First-principles data

1. bare α-quartz SiO2(0001) with a siloxane-bridged termination, band of the antisymmetric C-H stretch of CH3 bonded to N (the higher in wavenumber of 2 such; one mode per cell) at the reacting site after the step SiMe3(NMe2) → SiMe3* + NMe2*, 1.4 nm² surface cell: rev-vdW-DF2 (remark: such values missed their lab check in r2SCAN+rVV10; the product may have lower forms) vibrational frequency in the harmonic approximation 3049 cm-1